DFT results

Within the study of a defect (r²SCAN+rVV10, against HSE06's band edges), a P atom occupying a S lattice site in (CH4)(S8)2 (P-4) is found to have a defect's formation energy in mid-gap, under the growth that favours it of 1.55 eV.
The H interstitial in InSeS (P21/c) was studied in the study of a defect (r²SCAN+rVV10, against HSE06's band edges), where its defect's formation energy in mid-gap, under the growth that favours it equals 0.74 eV.